First-principles data

Calculations on the antiphase boundary on (112) in AlAs (F-43m) (after sliding sideways from the ideal structure, mean of two inequivalent boundaries) with PBEsol on r2SCAN geometries (remark: not checked against measurements; the two boundaries charge each other, so it depends on their spacing) yield a fault energy per unit area of 1079 mJ/m².

With LDA on r2SCAN geometries, we obtain for the coherent twin boundary on (111) in TiAl (P4/mmm) (under 3% tensile strain along the plane's normal, counting the work against that constant stress) (remark: not checked against measurements) a fault energy per unit area of 78.8 mJ/m².

Calculations on the intrinsic stacking fault on (111) in a random diamond-cubic Si0.167Ge0.833 alloy (without segregation) with PBEsol on r2SCAN geometries (remark: the same calculation in r2SCAN missed its lab check) yield a stacking fault energy (SFE) of 60.7 mJ/m².

With PBEsol on r2SCAN geometries, we obtain for the intrinsic stacking fault (ISF) on (111) in BN (F-43m) (with 2×10²⁰ free electrons per cm³) (remark: not checked against measurements) a fault energy per unit area of 187 mJ/m².

Calculations on the 3-layer microtwin on (111) in Cu (Fm-3m) (both faces together) with RPBE on r2SCAN geometries (remark: not checked against measurements) yield a fault energy per unit area of 39.8 mJ/m².

Calculations on an intrinsic (111) stacking fault in compositionally disordered zinc-blende Ga0.5In0.5As (without segregation) with HSE06 on r2SCAN geometries (remark: the same calculation in r2SCAN missed its lab check) yield a stacking fault energy (SFE) of 31.6 mJ/m².

With r2SCAN, we obtain for the I2 stacking fault on (0001) in a random hcp Ru0.5Re0.5 alloy (without segregation) (remark: this method missed its lab check) a stacking fault energy (SFE) of 540 mJ/m².

With r2SCAN, we obtain for the intrinsic stacking fault (ISF) on (111) in Al (Fm-3m) (under 2% tensile biaxial strain in the plane) (remark: not checked against measurements) a fault energy per unit area of 161 mJ/m².

With HSE06 on r2SCAN geometries, we obtain for the four-layer cubic inclusion on (0001) in Si (P6_3/mmc) (both faces together) (remark: not checked against measurements) a fault energy per unit area of -131 mJ/m².

With HSE06 on r2SCAN geometries, we obtain for the inversion boundary (IDB* model) with (10-10) boundary plane in ZnO (P6_3mc) (with 10×10²⁰ free holes per cm³) (remark: not checked against measurements; the cell has little or no gap) a fault energy per unit area of 146 mJ/m².

Calculations on the I2 stacking fault on (0001) in a random wurtzite Al0.833Y0.167N alloy (without segregation) with PBEsol on r2SCAN geometries (remark: the same calculation in r2SCAN missed its lab check; one plane may not have kept its fault) yield a stacking fault energy (SFE) of 312 mJ/m².

With r2SCAN, we obtain for the I2 stacking fault on (0001) in GaP (P63mc) a fault energy per unit area of -52.1 mJ/m² and an unrelaxed fault energy of -50.2 mJ/m².

With r2SCAN, we obtain for the double Shockley stacking fault (6,2) on (0001) in SiC (P63mc) (4H polytype, Zhdanov numbers counted towards the Si face, under 2% tensile biaxial strain in the plane) (remark: not checked against measurements) a fault energy per unit area of -22.7 mJ/m².

Calculations on the intrinsic stacking fault (ISF) on (111) in InAs (F-43m) (with 10×10²⁰ free electrons per cm³) with r2SCAN (remark: not checked against measurements) yield a fault energy per unit area of 41.9 mJ/m².

With PBEsol on r2SCAN geometries, we obtain for the (110) APB in ZnS (F-43m) (after sliding sideways from the ideal structure, under 2% tensile biaxial strain in the plane) (remark: not checked against measurements) a fault energy per unit area of 2200 mJ/m².

With PBEsol on r2SCAN geometries, we obtain for the (111) CTB in Ge (Fd-3m) (under 2% tensile biaxial strain in the plane) (remark: not checked against measurements) a fault energy per unit area of 40.2 mJ/m².